Computed values

CaLi4Sb2 in R-3m, No. 166 | DFT (PBEsol) | formation energy from the elements: -0.77 eV per atom
BiRbS2 in R3m, No. 160 | PBEsol+D3(BJ) | formation energy from the elements: -0.94 eV per atom
Ga2WV3C2 in P3m1, No. 156 | r2SCAN meta-GGA | formation energy from the elements: -0.46 eV per atom
W2TaCN2 in Amm2, No. 38 | LAK (remark: doubtful: it includes the strain energy of another functional's geometry) | formation energy from the elements: -0.38 eV per atom
In4HgAs4Se in R3m, No. 160 | HSE06 hybrid DFT | formation energy from the elements: -0.36 eV per atom
WNbGeSi3 in P4/mmm | DFT (PBEsol) | formation energy from the elements: -0.43 eV per atom
Al2InNAs2 in P3m1, No. 156 | SCAN (remark: doubtful: it includes the strain energy of another functional's geometry) | formation energy from the elements: -0.44 eV per atom
sodium metathioantimonite in Pm, No. 6 | DFT (PBEsol) | formation energy from the elements: -0.67 eV per atom
AlNi2Y in P4/mmm, No. 123 | optB86b-vdW (remark: doubtful: it includes the strain energy of another functional's geometry) | formation energy from the elements: -0.44 eV per atom
Sr2ZnCd3Ga2Si2 in C2 | DFT (PBEsol) | formation energy from the elements: -0.34 eV per atom
ZnW2Ti3 in Cmmm, No. 65 | HSE06 hybrid DFT (remark: doubtful: it includes the strain energy of another functional's geometry) | formation energy from the elements: 0.01 eV per atom
Ti2Mo2Ru in I4/mmm | rMS-RPBEl | formation energy from the elements: -0.44 eV per atom
Tl2MgSe4 in R-3m, No. 166 | r2SCAN meta-GGA (remark: doubtful: it includes the strain energy of another functional's geometry) | formation energy from the elements: -0.59 eV per atom
SrSnO3 in R-3 | r2SCAN+rVV10 | formation energy from the elements: -2.50 eV per atom
ScNbB2 in Amm2 | r2SCAN+D3(BJ) | formation energy from the elements: -0.69 eV per atom
Sn4GeS5 in I4 | DFT (PBEsol) | formation energy from the elements: -0.42 eV per atom